Calculated properties

Q: What does HSE06 on r2SCAN geometries give for an In atom (bonded to 5 O at 2.10 to 2.14 Å) in amorphous InGaZnO4 of low density (4.75 g/cm³) (defect-free, quenched sample 2) (remark: such values missed their lab check, which had only other elements; a learned potential made the glass)?
A: The ¹¹⁵In quadrupole coupling C_Q (eQV_zz/h) is 182 MHz.